Relaxed structures from a DFT study of Ti on Ga's site at the Ga core of the 90° Shockley partial in GaAs (F-43m)

They can include metastable forms and reference structures, such as a clean host or a free molecule. Learned potentials proposed many of the starting structures, and made any amorphous part.

The defect in the dipole's cell (As288Ga287Ti, charge +1), relaxed in r2SCAN:
576
Lattice="19.6274 -19.6999 0.0151 21.968 19.6999 -0.0305 0 0 16.0337" pbc="T T T"
Ga 22.719 -15.996 0.008
As 15.679 -13.528 0.011
As 22.622 -13.54 0.007
Ga 18.001 -12.709 0.012
As 10.978 -10.247 0.024
As 17.97 -10.248 0.009
Ga 13.308 -9.403 0.01
Ga 20.291 -9.435 0.006
As 20.326 -6.976 0.005
As 27.202 -6.996 -0.001
Ga 22.645 -6.154 0.001
Ga 29.504 -6.205 0.018
Ga 8.587 -6.118 0.016
Ga 15.704 -6.135 0.008
As 8.489 -3.66 0.02
As 22.769 -3.694 -0.002
As 29.561 -3.747 0.012
Ga 3.792 -2.864 0.007
Ga 18.204 -2.862 0.001
As 18.546 -0.42 -0.003
Ga 1.097 0.417 0.019
As 35.444 2.828 0.004
As 21.149 2.873 -0.006
Ga 23.48 3.709 -0.008
Ga 37.755 3.713 -0.012
Ga 16.651 3.755 -0.005
As 30.603 6.107 0.031
As 16.713 6.188 0.002
As 23.585 6.163 -0.003
Ga 19.007 6.992 -0.004
Ga 25.914 6.976 0.002
Ga 32.939 6.96 0.002
As 12.132 9.41 -0.015
As 19.022 9.437 0.002
As 25.946 9.437 -0.001
Ga 14.428 10.204 0.024
Ga 21.318 10.264 -0.007
Ga 28.27 10.259 0.011
As 21.275 12.718 -0.01
As 28.241 12.724 -0.006
Ga 16.684 13.463 -0.01
Ga 23.576 13.542 -0.013
As 23.46 15.997 -0.024
Ga 18.843 16.799 -0.021
As 3.439 -0.415 0.074
Ga 7.9 0.405 0.051
Ga 30.588 3.62 0.086
As 14.401 12.642 0.067
Ga 31.87 -3.018 0.215
Ga 13.933 0.621 0.249
As 32.428 -0.628 0.724
Ga 11.672 0.642 1.241
As 34.721 -0.617 1.742
As 12.26 -3.522 1.893
As 28.793 -0.477 1.948
Ga 24.337 0.427 1.93
As 10.969 2.93 1.891
Ga 8.704 7.001 1.944
As 16.979 -16.814 2.012
Ga 19.284 -15.984 2.015
As 19.169 -13.532 2.012
As 26.045 -13.512 1.989
Ga 14.471 -12.744 2.017
Ga 21.475 -12.715 2.009
As 14.467 -10.259 2.011
As 21.44 -10.26 2.007
As 28.306 -10.267 1.988
Ga 30.614 -9.513 2
Ga 9.814 -9.393 2.033
Ga 16.804 -9.434 2.016
Ga 23.742 -9.436 2.006
As 30.604 -7.085 2.007
As 16.845 -6.964 2.02
As 23.77 -6.984 2.004
As 9.818 -6.895 2.02
Ga 19.184 -6.153 2.012
Ga 26.075 -6.178 2
Ga 12.164 -6.046 1.976
As 4.992 -3.678 2.022
As 19.317 -3.692 2.014
As 26.168 -3.721 1.997
Ga 35.102 -3.037 2.008
Ga 21.655 -2.857 2
Ga 28.471 -2.935 2.012
Ga 7.296 -2.793 2.046
Ga 14.737 -2.794 1.99
As 21.982 -0.41 1.982
Ga 17.533 0.425 2.032
Ga 39.266 0.433 1.971
As 4.235 2.873 1.998
As 17.728 2.878 2.001
As 24.643 2.873 1.986
Ga 34.154 3.574 2.009
Ga 6.491 3.749 1.96
Ga 20.033 3.704 2.001
Ga 27.014 3.67 1.997
Ga 13.211 3.827 1.956
As 27.09 6.139 2
As 34.101 6.076 1.996
As 13.27 6.242 1.996
As 20.132 6.157 2.002
Ga 29.437 6.943 2.042
Ga 15.576 6.986 2.006
Ga 22.439 6.988 2.002
As 15.58 9.42 2.024
As 22.47 9.445 2.001
As 29.46 9.432 2.016
Ga 17.869 10.24 2.006
Ga 24.783 10.269 2.001
As 17.828 12.687 2.006
As 24.752 12.729 1.996
Ga 20.111 13.523 1.996
Ga 27.067 13.562 1.998
As 19.997 15.976 1.983
Ga 22.275 16.817 1.98
As 21.952 19.274 1.984
Ga 32.888 -6.306 2.114
As 15.236 -0.384 2.054
Ga 4.632 0.426 2.062
As 31.709 2.772 2.138
As 32.852 -3.874 2.239
As 7.018 -0.341 2.191
Ga 31.035 0.396 2.454
As 11.857 -0.393 3.591
Ti 11.11 -2.69 3.948
As 38.071 -0.429 3.914
Ga 27.65 0.405 3.902
Ga 35.688 0.415 3.879
Ga 9.862 3.789 3.929
As 9.849 6.22 3.941
As 20.436 -16.823 4.018
Ga 22.727 -15.994 4.02
As 15.675 -13.54 4.016
As 22.617 -13.544 4.014
Ga 17.999 -12.718 4.015
Ga 24.908 -12.725 4.006
As 10.98 -10.262 4.029
As 17.972 -10.259 4.014
As 24.865 -10.279 4.007
Ga 27.16 -9.484 3.996
Ga 13.305 -9.398 4.008
Ga 20.292 -9.442 4.011
As 27.158 -7.05 4.004
As 20.331 -6.984 4.011
As 13.333 -6.904 3.99
Ga 29.466 -6.338 4.01
Ga 22.644 -6.156 4.007
Ga 15.693 -6.114 4.024
Ga 8.648 -6.026 4.029
As 29.46 -3.922 4
As 36.232 -3.77 4.032
As 22.765 -3.7 4.002
As 15.806 -3.646 4.034
As 8.632 -3.502 4.033
Ga 3.766 -2.877 4.019
Ga 25.08 -2.877 3.997
Ga 18.189 -2.847 4.018
As 3.436 -0.422 4.017
As 25.352 -0.424 3.972
Ga 1.118 0.422 3.995
Ga 20.89 0.424 4.021
Ga 14.137 0.464 4.044
As 28.152 2.828 4.025
As 14.303 2.913 3.951
As 21.163 2.874 4.002
As 35.414 2.859 3.997
As 7.578 2.989 3.989
Ga 16.606 3.702 4
Ga 23.495 3.704 3.995
Ga 37.752 3.701 3.979
As 16.687 6.15 4.01
As 23.598 6.165 4
Ga 32.94 6.943 4.01
Ga 12.136 7.014 4
Ga 18.988 6.967 4.005
Ga 25.927 6.985 4.002
As 12.127 9.44 4.008
As 19.011 9.417 4.006
As 25.965 9.455 4.002
Ga 14.437 10.191 4.037
Ga 21.307 10.252 4.005
Ga 28.295 10.292 4.012
As 21.266 12.706 4
As 28.287 12.777 4.002
Ga 16.684 13.48 4.019
Ga 23.566 13.531 3.997
As 23.442 15.985 3.987
Ga 18.845 16.818 3.981
As 18.541 -0.404 4.075
Ga 30.571 3.611 4.133
As 30.597 6.098 4.074
As 14.419 12.62 4.078
Ga 31.668 -3.046 4.243
Ga 8.064 0.599 4.268
As 31.154 -0.641 4.771
Ga 10.303 0.539 5.316
As 28.852 -0.625 5.762
As 34.775 -0.481 5.928
Ga 39.244 0.421 5.928
As 10.96 2.878 5.888
As 16.956 -16.823 6.017
Ga 19.269 -15.995 6.02
As 19.159 -13.54 6.023
As 26.044 -13.51 6.022
Ga 14.508 -12.703 6.021
Ga 21.467 -12.724 6.02
As 21.431 -10.268 6.019
As 28.309 -10.267 6
As 14.486 -10.234 6.01
Ga 30.608 -9.488 6.028
Ga 9.815 -9.398 6.032
Ga 16.819 -9.426 6.017
Ga 23.733 -9.447 6.01
As 30.601 -7.058 6.038
As 16.86 -6.965 6.014
As 23.756 -6.997 6.013
As 9.819 -6.901 6.032
Ga 19.195 -6.153 6.014
Ga 26.061 -6.208 6.01
Ga 12.172 -6.077 6.005
As 26.129 -3.761 6.01
As 4.965 -3.709 6.021
As 19.328 -3.698 6.012
As 12.263 -3.557 5.992
Ga 28.426 -3.03 5.985
Ga 21.664 -2.864 6.01
Ga 35.075 -2.945 6.018
Ga 7.253 -2.817 6.032
As 21.997 -0.417 6.018
Ga 24.315 0.438 5.998
As 4.231 2.878 6.012
As 17.706 2.872 6.011
As 24.626 2.883 6.008
Ga 13.238 3.715 5.976
Ga 20.025 3.691 6.004
Ga 26.981 3.698 6.002
Ga 34.234 3.69 6.039
Ga 6.496 3.751 6.017
As 20.126 6.149 6.008
As 13.255 6.161 5.989
As 27.079 6.159 6.014
As 34.154 6.154 6.013
Ga 8.709 6.994 5.961
Ga 15.555 6.957 6.018
Ga 22.437 6.976 6.004
As 15.572 9.398 6.038
As 22.466 9.433 6.007
As 29.454 9.449 6.024
Ga 17.866 10.219 6.012
Ga 24.78 10.253 6.006
As 17.835 12.665 6.01
As 24.741 12.712 6.001
Ga 20.111 13.528 6.003
Ga 27.054 13.538 6.004
As 19.998 15.986 5.99
Ga 22.278 16.826 5.991
As 21.969 19.286 5.965
Ga 32.896 -6.294 6.092
Ga 14.695 -2.763 6.055
As 6.752 -0.4 6.086
Ga 4.465 0.418 6.05
Ga 17.35 0.43 6.069
Ga 29.422 6.971 6.05
As 32.865 -3.86 6.173
As 14.944 -0.316 6.198
As 31.908 2.824 6.152
Ga 32.549 0.441 6.461
As 10.197 -0.398 7.645
Ga 10.796 -2.781 7.93
As 25.512 -0.423 7.938
Ga 27.904 0.417 7.897
Ga 35.927 0.391 7.883
Ga 9.88 3.745 7.912
As 20.428 -16.824 8.027
Ga 22.719 -15.996 8.027
As 15.679 -13.529 8.03
As 22.622 -13.54 8.023
Ga 18.001 -12.709 8.03
Ga 24.905 -12.684 8.014
As 10.979 -10.25 8.041
As 17.969 -10.248 8.027
As 24.878 -10.24 8.015
Ga 13.311 -9.415 8.015
Ga 20.29 -9.435 8.023
Ga 27.182 -9.444 8.003
As 20.326 -6.976 8.025
As 27.201 -6.996 8.015
As 13.354 -6.936 7.997
Ga 22.645 -6.154 8.02
Ga 29.504 -6.205 8.035
Ga 8.585 -6.123 8.04
Ga 15.707 -6.138 8.016
As 36.223 -3.796 8.005
As 8.488 -3.668 8.029
As 15.842 -3.68 8.02
As 22.769 -3.694 8.019
As 29.561 -3.747 8.029
Ga 3.791 -2.864 8.04
Ga 18.205 -2.864 8.018
Ga 25.089 -2.865 8.01
As 18.543 -0.422 8.018
As 38.222 -0.436 7.966
Ga 1.1 0.418 8.036
Ga 20.865 0.425 8
As 35.444 2.828 8.021
As 7.629 2.874 7.996
As 21.148 2.872 8.013
As 28.188 2.856 7.983
As 14.368 3.003 8.008
Ga 23.479 3.708 8.01
Ga 37.754 3.713 8.006
Ga 16.65 3.755 8.017
As 30.602 6.106 8.049
As 9.845 6.183 7.951
As 16.713 6.187 8.022
As 23.584 6.162 8.015
Ga 12.137 6.976 7.991
Ga 19.007 6.992 8.014
Ga 25.913 6.975 8.02
Ga 32.938 6.958 8.018
As 12.131 9.406 8.002
As 19.022 9.437 8.019
As 25.944 9.435 8.016
Ga 14.427 10.202 8.042
Ga 21.318 10.264 8.011
Ga 28.269 10.257 8.03
As 21.275 12.719 8.008
As 28.239 12.721 8.014
Ga 16.684 13.462 8.008
Ga 23.576 13.542 8.007
As 23.46 15.997 7.998
Ga 18.843 16.799 7.998
As 3.445 -0.414 8.091
Ga 7.903 0.397 8.074
Ga 30.588 3.62 8.103
As 14.401 12.641 8.084
Ga 31.87 -3.018 8.232
Ga 13.895 0.625 8.29
As 32.428 -0.628 8.741
Ga 11.651 0.609 9.318
As 34.721 -0.617 9.759
As 12.239 -3.571 9.872
Ga 24.334 0.426 9.948
As 10.974 2.926 9.908
As 16.979 -16.813 10.03
Ga 19.284 -15.983 10.033
As 19.169 -13.531 10.031
As 26.046 -13.51 10.002
Ga 14.47 -12.74 10.034
Ga 21.475 -12.715 10.026
As 14.464 -10.255 10.029
As 21.439 -10.26 10.025
As 28.307 -10.269 10
Ga 30.614 -9.513 10.016
Ga 9.813 -9.39 10.049
Ga 16.801 -9.431 10.032
Ga 23.742 -9.436 10.022
As 30.604 -7.085 10.023
As 16.839 -6.961 10.038
As 23.77 -6.984 10.022
As 9.823 -6.898 10.036
Ga 19.179 -6.152 10.029
Ga 26.075 -6.179 10.017
Ga 12.171 -6.053 9.967
As 5.016 -3.672 10.044
As 19.31 -3.691 10.036
As 26.168 -3.721 10.015
Ga 35.102 -3.036 10.025
Ga 21.649 -2.858 10.019
Ga 28.471 -2.935 10.029
Ga 14.687 -2.802 9.997
As 28.793 -0.477 9.965
As 21.979 -0.41 10
Ga 17.509 0.416 10.048
Ga 39.268 0.434 9.988
As 4.236 2.871 10.014
As 17.723 2.871 10.02
As 24.641 2.873 10.004
Ga 34.154 3.576 10.026
Ga 20.026 3.701 10.02
Ga 27.013 3.67 10.014
Ga 6.491 3.751 9.975
Ga 13.214 3.822 9.983
As 27.089 6.139 10.018
As 34.101 6.077 10.013
As 13.271 6.238 10.016
As 20.13 6.154 10.019
Ga 8.706 6.998 9.953
Ga 15.575 6.985 10.026
Ga 22.437 6.987 10.019
As 15.58 9.419 10.041
As 22.47 9.445 10.018
As 29.461 9.431 10.033
Ga 17.869 10.24 10.024
Ga 24.784 10.27 10.019
As 17.828 12.687 10.024
As 24.755 12.731 10.014
Ga 20.111 13.523 10.014
Ga 27.072 13.568 10.021
As 19.997 15.976 10.002
Ga 22.275 16.817 10
As 21.954 19.274 10.001
Ga 32.888 -6.306 10.131
Ga 7.334 -2.791 10.082
As 15.218 -0.396 10.075
Ga 4.64 0.425 10.08
Ga 29.436 6.943 10.059
As 7.025 -0.34 10.216
As 31.709 2.772 10.155
As 32.852 -3.874 10.256
Ga 31.035 0.396 10.471
As 11.759 -0.362 11.647
Ga 11.177 -2.744 11.933
As 38.071 -0.429 11.93
Ga 27.649 0.404 11.919
Ga 35.689 0.417 11.896
Ga 9.857 3.801 11.935
As 20.437 -16.823 12.034
Ga 22.729 -15.994 12.036
As 15.673 -13.535 12.035
As 22.618 -13.545 12.03
Ga 17.998 -12.715 12.033
Ga 24.909 -12.725 12.022
As 10.979 -10.259 12.046
As 17.969 -10.255 12.032
As 24.866 -10.279 12.023
Ga 27.162 -9.486 12.01
Ga 13.301 -9.384 12.026
Ga 20.29 -9.441 12.029
As 27.159 -7.052 12.02
As 20.326 -6.983 12.028
As 13.321 -6.893 12.007
Ga 29.467 -6.338 12.027
Ga 22.642 -6.156 12.024
Ga 15.679 -6.107 12.04
Ga 8.666 -6.003 12.046
As 29.46 -3.922 12.017
As 36.231 -3.769 12.048
As 22.763 -3.7 12.02
As 15.777 -3.641 12.048
As 8.692 -3.494 12.048
Ga 3.776 -2.876 12.036
Ga 25.078 -2.878 12.015
Ga 18.164 -2.846 12.035
As 3.438 -0.422 12.033
As 25.351 -0.425 11.989
Ga 1.121 0.422 12.011
Ga 20.882 0.423 12.037
As 28.152 2.828 12.041
As 14.289 2.872 11.969
As 21.16 2.873 12.019
As 35.414 2.86 12.014
As 7.574 2.997 12.003
Ga 16.585 3.687 12.016
Ga 23.492 3.704 12.012
Ga 37.751 3.705 11.997
As 16.683 6.139 12.027
As 9.847 6.23 11.954
As 23.598 6.165 12.017
Ga 32.939 6.946 12.027
Ga 12.136 7.016 12.017
Ga 18.982 6.962 12.021
Ga 25.927 6.988 12.019
As 12.128 9.442 12.024
As 19.01 9.413 12.023
As 25.968 9.458 12.018
Ga 21.306 10.25 12.022
Ga 28.298 10.3 12.028
As 21.267 12.705 12.017
As 28.302 12.785 12.017
Ga 16.685 13.481 12.035
Ga 23.567 13.532 12.014
As 23.449 15.986 12.004
Ga 18.844 16.819 11.997
As 18.533 -0.405 12.089
Ga 14.057 0.403 12.058
Ga 30.571 3.612 12.15
As 30.597 6.098 12.091
Ga 14.437 10.193 12.053
As 14.419 12.621 12.095
Ga 31.668 -3.046 12.259
Ga 8.063 0.609 12.301
As 31.154 -0.641 12.788
Ga 10.306 0.605 13.33
As 28.852 -0.625 13.779
As 34.775 -0.48 13.944
Ga 39.244 0.422 13.944
As 10.942 2.922 13.916
As 16.957 -16.822 14.033
Ga 19.27 -15.995 14.037
As 19.16 -13.539 14.039
As 26.044 -13.506 14.04
Ga 14.505 -12.693 14.041
Ga 21.469 -12.724 14.036
As 21.431 -10.268 14.035
As 28.309 -10.265 14.017
As 14.48 -10.221 14.032
Ga 30.608 -9.486 14.044
Ga 9.814 -9.393 14.049
Ga 16.815 -9.42 14.035
Ga 23.734 -9.448 14.026
As 16.851 -6.959 14.031
As 23.756 -6.998 14.029
As 9.823 -6.9 14.048
Ga 19.188 -6.151 14.032
Ga 26.062 -6.21 14.026
Ga 12.167 -6.05 14.032
As 26.129 -3.762 14.026
As 4.991 -3.701 14.032
As 19.32 -3.696 14.025
As 12.225 -3.562 14.03
Ga 28.427 -3.03 14.002
Ga 21.658 -2.864 14.025
Ga 35.075 -2.944 14.035
Ga 7.294 -2.809 14.027
As 21.995 -0.417 14.033
Ga 24.313 0.438 14.014
As 4.231 2.877 14.028
As 17.702 2.868 14.025
As 24.625 2.883 14.024
Ga 13.232 3.717 13.978
Ga 20.021 3.69 14.019
Ga 26.98 3.699 14.018
Ga 6.494 3.756 14.031
As 20.125 6.148 14.024
As 13.258 6.163 14.004
As 27.079 6.16 14.031
As 34.154 6.156 14.03
Ga 8.708 6.997 13.976
Ga 15.556 6.959 14.031
Ga 22.436 6.976 14.021
As 22.468 9.434 14.023
As 29.455 9.45 14.04
Ga 17.867 10.22 14.027
Ga 24.782 10.256 14.022
As 17.835 12.666 14.027
As 24.746 12.715 14.016
Ga 20.112 13.528 14.018
Ga 27.06 13.545 14.014
As 19.998 15.986 14.005
Ga 22.278 16.826 14.005
As 21.969 19.286 13.98
As 30.602 -7.056 14.054
Ga 32.897 -6.293 14.108
Ga 14.642 -2.778 14.074
As 6.745 -0.4 14.107
Ga 4.463 0.416 14.07
Ga 17.341 0.425 14.083
Ga 34.234 3.693 14.056
Ga 29.421 6.972 14.066
As 15.573 9.4 14.054
As 32.865 -3.859 14.189
As 14.947 -0.332 14.201
As 31.909 2.825 14.169
Ga 32.55 0.442 14.477
As 10.193 -0.378 15.646
Ga 10.791 -2.761 15.919
Ga 27.904 0.417 15.914
Ga 35.927 0.392 15.9
Ga 9.87 3.769 15.933
As 20.428 -16.824 16.043
Ga 24.905 -12.684 16.033
As 24.879 -10.241 16.033
Ga 27.183 -9.444 16.022
As 13.346 -6.919 16.025
As 36.223 -3.795 16.021
As 15.84 -3.678 16.027
Ga 25.089 -2.866 16.025
As 25.513 -0.423 15.954
As 38.222 -0.436 15.982
Ga 20.867 0.425 16.016
As 7.627 2.88 16.013
As 28.189 2.857 15.999
As 14.364 3.007 16.016
As 9.842 6.201 15.976
Ga 12.138 6.981 16.004
